Calculated properties

| crystal | space group | case | method | result |
|---|---|---|---|---|
| Nb6TaC3N4 | #8 | - | r2SCAN+SOC | DOS within ~0.4 eV of EF 0.459 states/eV per atom |
| Ag4LaMg8 | #139 | neutral Mg vacancy (V_Mg) (14-fold site), 52-atom host supercell | HSE06 | DOS within ~0.4 eV of EF 0.434 states/eV per atom |
| Zr6CN4O | #5 | - | HSE06 | DOS within ~0.4 eV of EF 0.241 states/eV per atom; energy of mixing ΔE_mix (reference states: Zr6C5O and Zr6N5O, both in space group C2/m) -28.80 meV atom⁻¹ |
| TiHf6N7 | #148 | neutral Hf vacancy (V_Hf), 28-atom host supercell | r2SCAN | DOS within ~0.4 eV of EF 0.238 states/eV per atom |
| WTa4C2N3 | #156 | neutral N vacancy (V_N) (site 1 of 3), 40-atom host supercell | BEEF-vdW | DOS within ~0.4 eV of EF 0.292 states/eV per atom |
| InTi3 | #221 | neutral Ti vacancy (V_Ti), 32-atom host supercell | PBEsol | DOS within ~0.4 eV of EF 1.315 states/eV per atom |
| Au3MnTi4 | #123 | Zr-for-Ti substitution (Zr_Ti) (13-fold site), Zr doping level: 25% | MS0 | DOS within ~0.4 eV of EF 0.696 states/eV per atom; DOS spin polarization near EF 6.65 %; net magnetic moment of the simulation cell (spin only) 1.935 μ_B; largest on-site spin moment 0.763 μ_B |
| Cu4Rh2La | #139 | - | vdW-DF-C09 | DOS within ~0.4 eV of EF 0.758 states/eV per atom |